rhombohedral Sr$_{14}$Sn$_{3}$As$_{12}$ in R3, rhombohedral by r2SCAN+rVV10 => electron band mass 2.10 mₑ